CuGe8Y4 in Pmm2, no. 25 by r²SCAN => width of the energy range where the principal components of Re ε differ in sign 0.00 eV, mean imaginary dielectric constant ε₂ due to interband transitions at wavelengths of 800 to 2500 nm 31